Calculated properties

## LaInSe2 in R3m, on the lattice of YInSe2
DSH+SOC results
calculated VBM–CBM gap: 0.71 eV